{"compound": "MgSnTe₂", "space_group": "R3̄m, no. 166", "method": "PET-OMAD-S (machine-learned potential)", "lowest optical phonon frequency at Γ (imaginary shown as negative) [cm^-1]": 47.05}
{"compound": "Mg₃MoP₄", "space_group": "Pmn2₁, no. 31", "method": "r2SCAN", "lowest optical phonon frequency at Γ (imaginary shown as negative) [cm^-1]": 62.45}
{"compound": "SrPdAg₄", "space_group": "P6̄m2, no. 187", "system": "-1% equibiaxial strain in (101̄0)", "method": "PET-OMAD-S (machine-learned potential)", "lowest optical phonon frequency at Γ (imaginary shown as negative) [cm^-1]": 53.49}
{"compound": "CsCaP", "space_group": "P4/nmm", "system": "+1% biaxial strain in the (001) plane, other dimensions held", "method": "r2SCAN", "lowest optical phonon frequency at Γ (imaginary shown as negative) [cm^-1]": 47.71, "average electronic part of the relative permittivity": 5.239, "zero-frequency electronic refractive index (directional average)": 2.289, "birefringence (ne − no)": -0.062}
{"compound": "CsNaPH", "space_group": "P3m1, no. 156", "system": "P = 1 GPa", "method": "PBEsol+D4", "lowest optical phonon frequency at Γ (imaginary shown as negative) [cm^-1]": 103.3, "average electronic part of the relative permittivity": 5.032, "zero-frequency electronic refractive index (directional average)": 2.243}
{"compound": "RbCdSbBr₃Cl₃", "space_group": "P1, no. 1", "system": "uniaxial [100] strain of -1.6%", "method": "r2SCAN", "lowest optical phonon frequency at Γ (imaginary shown as negative) [cm^-1]": 26.92, "average electronic part of the relative permittivity": 3.238, "zero-frequency electronic refractive index (directional average)": 1.800}
{"compound": "CSi₃", "space_group": "Pmmn, no. 59", "method": "PBEsol", "lowest optical phonon frequency at Γ (imaginary shown as negative) [cm^-1]": 122.0}
{"compound": "ordered Cd₀.₅Zn₀.₅Se", "space_group": "I4̄2d, no. 122", "method": "PBEsol", "lowest optical phonon frequency at Γ (imaginary shown as negative) [cm^-1]": 49.06, "average lattice thermal conductivity at room temperature [W/mK]": 6.077, "κL perpendicular to c at room temperature [W/mK]": 6.215, "c-axis component of the lattice thermal conductivity tensor at room temperature [W/mK]": 5.799, "Tr(κL)/3 at room temperature with zero isotopic mass variance [W/mK]": 6.190}
{"compound": "Zr₄RuCu", "space_group": "Cmmm, no. 65", "system": "+1% (100) biaxial strain, out-of-plane dimension fixed", "method": "PET-OMAD-S (machine-learned potential)", "lowest optical phonon frequency at Γ (imaginary shown as negative) [cm^-1]": 88.73}
{"compound": "Sc4Zr2In2ON", "space_group": "I4/mmm", "method": "PET-OMat-S (machine-learned potential)", "lowest optical phonon frequency at Γ (imaginary shown as negative) [cm^-1]": 89.06}
{"compound": "Sn₂O₃ (tin sesquioxide)", "space_group": "R3̄, no. 148", "system": "+1.2% equibiaxial strain in (0001)", "method": "LDA", "remark": "doubtful: it relaxed to a cell whose proportions differ from the given one's by over 8%", "lowest optical phonon frequency at Γ (imaginary shown as negative) [cm^-1]": 109.5}
{"compound": "MgAu2SiSSe3", "space_group": "Cm", "method": "r2SCAN", "lowest optical phonon frequency at Γ (imaginary shown as negative) [cm^-1]": -34.86}
{"compound": "AgRuGa", "space_group": "Pmmm, no. 47", "method": "SevenNet-l3i5 (machine-learned potential)", "lowest optical phonon frequency at Γ (imaginary shown as negative) [cm^-1]": 66.80}
{"compound": "HgGaBr₄", "space_group": "P1̄, no. 2", "system": "P = 1.5 GPa", "method": "rVV10", "lowest optical phonon frequency at Γ (imaginary shown as negative) [cm^-1]": 23.19}
{"compound": "SbNS₂Cl₆", "space_group": "Immm, no. 71", "method": "r²SCAN+D3(BJ)", "lowest optical phonon frequency at Γ (imaginary shown as negative) [cm^-1]": 12.96}
{"compound": "V₂MoAu", "space_group": "P4/nmm, no. 129", "method": "PBEsol", "lowest optical phonon frequency at Γ (imaginary shown as negative) [cm^-1]": 61.36, "300 K lattice-scattering resistivity in the basal plane [μΩ-cm]": 25.57, "phonon-limited resistivity along the c axis at room temperature [μΩ-cm]": 23.15, "dimensionless electron–phonon coupling λel-ph": 0.315, "electronic mean free path at room temperature [nm]": 7.643}
{"compound": "InGa2SbN4", "space_group": "R3m", "method": "GFN1-xTB (tight binding)", "lowest optical phonon frequency at Γ (imaginary shown as negative) [cm^-1]": -70.74}
{"compound": "MgAg₂Al₂", "space_group": "C2/m, no. 12", "method": "PET-OMat-S (machine-learned potential)", "lowest optical phonon frequency at Γ (imaginary shown as negative) [cm^-1]": 64.20}
{"compound": "PbSe₂ (lead diselenide)", "space_group": "I4/mcm, no. 140", "method": "LDA", "lowest optical phonon frequency at Γ (imaginary shown as negative) [cm^-1]": -50.30}
{"compound": "Be₂Al₂Si₂P₅N", "space_group": "P1, no. 1", "system": "uniaxial [100] strain of -3.6%", "method": "r2SCAN", "lowest optical phonon frequency at Γ (imaginary shown as negative) [cm^-1]": 130.2}
{"compound": "Ti₃S₃Se₂Te", "space_group": "R3, no. 146", "system": "uniaxial [0001] strain of +3.6%", "method": "rVV10", "lowest optical phonon frequency at Γ (imaginary shown as negative) [cm^-1]": 92.36}
{"compound": "γ-TiCu", "space_group": "P4/nmm", "system": "-1.2% biaxial strain in the (100) plane", "method": "HSE06", "lowest optical phonon frequency at Γ (imaginary shown as negative) [cm^-1]": 183.8}
{"compound": "V4SiC2P", "space_group": "P-6m2", "method": "PET-OMAD-S (machine-learned potential)", "lowest optical phonon frequency at Γ (imaginary shown as negative) [cm^-1]": 149.6}
{"compound": "Ca2Cu2SiGe", "space_group": "P-6m2", "method": "r2SCAN", "remark": "doubtful: it relaxed to a cell whose proportions differ from the given one's by over 8%", "lowest optical phonon frequency at Γ (imaginary shown as negative) [cm^-1]": 79.44}